Calculated properties

Formula, Space group, System, Functional, Remark, Result
bare Co(0001), -, "O atom (bonded to 3 Co of the surface) of the adsorbed product of the step OH* → O* + H* (earlier: OH is adsorbed alone), coverage 1.19 per nm²", r2SCAN ΔSCF on r2SCAN+rVV10 geometries, not checked against measurements; the product may have lower forms, "XPS chemical shift of O 1s vs. O bonded to 2 H in H2O(g) (adsorbate-free surface work function added) -5.79 eV; initial-state O 1s binding energy shift (vs. O bound to 2 H in gaseous H2O, work function of the adsorbate-free surface added) 0.65 eV; final-state (FS) term of the O 1s CLS (ref. O bound to 2 H in H2O gas, adsorbate-free surface WF added) -6.44 eV"
α-Al2O3, R-3c, "Ge on Al's site next to La on Al's site, charge +2, spin 1/2, about C1 symmetry, nucleus: O with 4 Al at 1.88 to 2.24 Å and 1 O at 2.09 Å, with the most spin", HSE, -, p-orbital spin population in the atom's PAW sphere 0.460 electrons
beta-Ga2O3, -, "Re_Ga center, charge +2, spin 1, on the Ga site with 6 O at a mean 2.00 Å, about C1 symmetry, nucleus: Ga with 4 O at 1.82 to 1.87 Å, 3.4 Å from the atom with the most spin", HSE, the isotropic part lacks core polarization, Fermi contact term for ⁶⁹Ga 26.3 MHz; axial hyperfine coupling constant b of ⁶⁹Ga (with A∥ = a + 2b) 1.87 MHz
Ti, "P63/mmc, no. 194", Rh interstitial migration, optB86b-vdW on r2SCAN geometries, not checked against measurements; activation energies built on it missed their lab check, migration energy for three-dimensional diffusion 0.30 eV
"GaN(0001), with three Cl for every four top Ga atoms", -, "ligand transfer Cl* + HCOOH → HCOO* + HCl, which hands HCOO to a top Ga atom (originally bonded to 3 N and 2 Cl), 1.05 nm² cell", r2SCAN+rVV10, other bonds change too; the polar slab has an unscreened field; the product has a lower form, ZPE correction to the reaction energy (separated reactants → separated products) -0.13 eV
"hydroxylated monoclinic HfO2(-111), with 2.3 terminal OH, 2.3 bridging OH and 2.3 H2O per nm²", -, "recoil ejection of H from the surface, topmost H, bonded to 1 surface O atom, initial velocity along the outward normal, 1.31 nm² supercell, T = 0 K", r2SCAN molecular dynamics, "not checked against measurements; from the kinematics of one elastic head-on hit from behind, so not a sputtering threshold", E_min for He ions to deliver the threshold recoil 9.03 eV; E_min for Ne ions to deliver the threshold recoil 32.0 eV; E_min for Ar ions to deliver the threshold recoil 60.5 eV; E_min for Kr ions to deliver the threshold recoil 124 eV; E_min for Xe ions to deliver the threshold recoil 192 eV; electron energy Ee required to produce the threshold recoil in a head-on elastic collision 2.66 keV
rhombohedral BaTiO3, "R3m, no. 160", Cu_Ti center, r²SCAN, this charge state isn't settled, Bader charge on Cu for defect charge state q = +1 1.48 e
one Ar atom on free-standing graphene with a four-atom hole (one C and its three neighbours), -, -, r2SCAN+rVV10, -, change in zero-point energy on going from the free gas to the transition state for passing through 0.048 eV
stibnite (Sb2S3), -, "Mo_Sb center, Wyckoff 4c, CN = 5 (S), d_avg = 2.70 Å", DD-RSH-CAM, a charge may not be stable; a further charge may be stable, highest stable defect charge state 3 e
B2 Hf1, "P6/mmm, no. 191", "Ni impurity, chemical-potential range limited by precipitation of the pure elements or by vacancies forming spontaneously, without other compounds as competing phases", optB86b-vdW on r2SCAN geometries, the same calculation in r2SCAN missed its lab check; may not be converged with the cell's size; this route is in doubt, "Hf-rich equilibrium activation enthalpy of diffusion via V_Hf, with its most stable site as the zero of energy 13.26 eV; activation energy for Hf-vacancy-mediated diffusion at equilibrium under B-rich conditions, referenced to the most stable site 6.11 eV"
O2 Ru1, "P42/mnm, no. 136", "rutile-type structure, shear on (110) along [001], other stresses relaxed", r²SCAN, "run without spin, though a magnetic state lies lower at the highest stress; past the peak, where the crystal may have given way; past the first instability in r2SCAN", true (Cauchy) shear stress when sheared by 29.3% 27.1 GPa
a-In–Ga–Zn–O with cation ratio In:Ga:Zn = 1:2:1, -, "Zn atom (neighbours O at 1.93, 1.95 and 1.96 Å; H at 1.68 Å; nearest metal Ga at 3.05 Å; 1.68 Å from the defect) at an O vacancy holding one H (charge -1; as H on metal; the missing O was bonded to 2 In, 1 Ga and 1 Zn; nearest metals Zn at 1.9 Å, In at 2.3 Å, In at 2.3 Å, Ga at 2.5 Å and In at 3.4 Å)", LAK on r2SCAN geometries, "such values missed their lab check; a learned potential made the glass; it may ionize in a larger cell; metals trap two of the electrons, and in HSE06 such forms are almost never as stable as charge +1", ⁶⁷Zn quadrupole coupling constant (C_Q) 8.1 MHz; EFG tensor asymmetry 0.80
a-InZnO (In:Zn = 1:5), -, "O atom (neighbours Zn at 1.95 Å (which has 4 O), Zn at 1.96 Å (4 O), Zn at 1.98 Å (4 O), Zn at 2.04 Å (4 O)), pristine, quenched model 1, 1 eV broadening, energies calibrated against the measured ZnO peak", LAK with a full core hole on r2SCAN geometries, such values missed their lab check; a learned potential made the glass, "photon energy at which the O K-edge absorption cross section first reaches 0.25 Mb 531.92 eV; E_centroid (O K-edge XAS, 528–548 eV) 538.37 eV; O K-edge XAS peak position (1st of 2 peaks) 535.0 eV; E_peak (O K-edge XAS, 2nd of 2 peaks) 544.6 eV"
H/AlN(0001), -, "reaction H2O(g) + H* → OH* + H2(g) (exchange with a surface group; the molecule's H atom bonds to the surface group's H atom, and the rest of the molecule stays on the surface) at a surface Al atom, H-covered to 0.75 monolayer, 1.00 nm² periodic surface cell", rev-vdW-DF2//r2SCAN+rVV10, not checked against measurements; a higher saddle may lie on the way; the saddle covers only a later part of the step; the saddle may be that of another motion, forward reaction barrier from the adsorbed state 0.42 eV; transition state energy with respect to the isolated reactants -1.56 eV
Co diffusion along the Σ7 (21-30)[0001] symmetric tilt grain boundary in hcp Ru, -, -, RPBE, the same calculation in r2SCAN missed its lab check, migration energy of the Co–vacancy pair on Ru sites along [0001] 1.75 eV; migration energy of the Co–vacancy pair on Ru sites along [4-510] 2.61 eV
the gas-phase addition MoO2Br2 + H2S → MoO(OH)(SH)Br2, -, -, transition-state theory with Eckart tunneling on r2SCAN-D4//ωB97X-D3(BJ), not checked against measurements; may be far slower at low pressure, log10 of the high-pressure-limit rate constant (cm³ molecule⁻¹ s⁻¹) at 100 °C -23.0; log10 of the high-pressure-limit rate constant (cm³ molecule⁻¹ s⁻¹) at 200 °C -21.1; log10 of the high-pressure-limit rate constant (cm³ molecule⁻¹ s⁻¹) at 300 °C -19.8; log10 of the high-pressure-limit rate constant (cm³ molecule⁻¹ s⁻¹) at 400 °C -18.9
short-circuited TiN(111)/Al0.86B0.14N(0001)/TiN(111) capacitor with a wurtzite film and Ti-terminated electrodes, -, "8 cation planes, zigzag-chain alloy, strained NaCl-structure TiN electrodes, single domain, cation planes numbered from the interface behind the polarization", r2SCAN+rVV10, not checked against measurements; an interface reacted, PDOS of cation plane 1 at the Fermi level 0.017 per eV per cation; PDOS of cation plane 2 at the Fermi level 0.0015 per eV per cation; PDOS of cation plane 3 at the Fermi level 0.00014 per eV per cation; PDOS of cation plane 4 at the Fermi level 2.3e-05 per eV per cation; PDOS of cation plane 5 at the Fermi level 3.9e-05 per eV per cation; PDOS of cation plane 6 at the Fermi level 0.00049 per eV per cation
Si1 Ta2, "I4/mcm, no. 140", "suspended 0.84 nm diameter [110]-oriented nanowire, 30-atom Ta20Si10 repeat unit, axial transport at 300 K", RPBE on rescaled r2SCAN geometries, not checked against measurements; partly reconstructed from the ideal cut, ballistic electrical conductance for a chemical potential shift of -0.2 eV 1.76 G₀; ballistic electrical conductance for a chemical potential shift of -0.1 eV 1.57 G₀; ballistic electrical conductance for a chemical potential shift of +0.1 eV 2.18 G₀; ballistic electrical conductance for a chemical potential shift of +0.2 eV 2.00 G₀
aqueous cleavage of the Sn-O bond of Sn(CH3)(OH)2-OSn(OH)2CH3 (a cluster model of a tin-oxo resist) by water, -, "microsolvated by 3 additional waters, hydrolysis in pure water", ωB97M-V/SMD//B3LYP-D4, "this method missed its lab check; the change with temperature is unreliable; the metal has fewer neighbors than in many solids, so may react far more easily than its film; the metal may hold too few waters; ωB97M-V's barriers on metals are below measured ones; forms with a further bridge, which can be much lower, were left out", Δ‡G at 80 °C (greatest increase from the reactants or any preceding local minimum) 20.3 kJ mol⁻¹; log10(k_Eyring/s⁻¹) per bond at 80 °C in pure water 9.9; Δ‡G at 160 °C (greatest increase from the reactants or any preceding local minimum) 29.6 kJ mol⁻¹; log10(k_Eyring/s⁻¹) per bond at 160 °C in pure water 9.4
Al7 B1 N8, "Cm, no. 8", "Ba_Al center, ordered alloy, 4b site with 4 N nearest neighbors at an average distance of 1.90 Å, chemical potentials set to those of the pure elements", HSE, a lower state may be missing; not checked against measurements, "E_form (EF at midgap) 5.60 eV; lowest-formation-energy charge state at midgap -1 e; formation energy (charge +3, Fermi level at VBM) 3.35 eV; formation energy (charge 0, Fermi level at VBM) 6.65 eV; formation energy (charge -1, Fermi level at VBM) 8.12 eV"
gas-phase dissociative electron attachment e⁻ + Ga(NH2)(NHtBu)2 → Ga(NH2)(NHtBu)⁻ + NHtBu, -, -, B2GP-PLYP-D3(BJ)//ωB97X-D3(BJ), not checked against measurements, thermochemical threshold at 0 K 2.11 eV
CuAl2, I4/mcm, "free-standing 0.75 nm thick (101) film, 12 atomic layers, both faces Al-terminated and cut 0.34 Å above the next Cu layer, with 4.3 F atoms/nm² adsorbed in an ordered layer on the top face", RPBE on rescaled r2SCAN geometries, this method missed its lab check on elements' work functions, mean work function φ (upper and lower surfaces) 4.74 eV
gas-phase protolysis Cu(dmap)2 + HCOOH → Cu(HCOO)(dmap) + Hdmap, -, "Hdmap: 1-dimethylamino-2-propanol, dmap: 1-dimethylamino-2-propoxide", collision-limit rate theory on r2SCAN-D4//ωB97X-D3(BJ), "the same calculation in ωB97M-V missed its lab check on rates; no saddle was found, and the real rate may be far lower", log10 of the upper-bound bimolecular rate constant in cm³/(molecule·s) at 100 °C (high-pressure limit) -9.6; log10 of the upper-bound bimolecular rate constant in cm³/(molecule·s) at 200 °C (high-pressure limit) -9.5; log10 of the upper-bound bimolecular rate constant in cm³/(molecule·s) at 300 °C (high-pressure limit) -9.4; log10 of the upper-bound bimolecular rate constant in cm³/(molecule·s) at 400 °C (high-pressure limit) -9.4
Si-doped wurtzite Zn0.67Mg0.33O with Si on 4.17% of cation sites and charge-compensating vacancies on 4.17% of cation sites, -, "no applied stress, one SQS realization with cell contents Zn28Mg16Si2O48", GGA-PBEsol, the same calculation in r2SCAN+rVV10 missed its lab check, "high-frequency dielectric constant perpendicular to the c axis 3.91; extraordinary component of the high-frequency dielectric tensor, E ∥ c 3.98"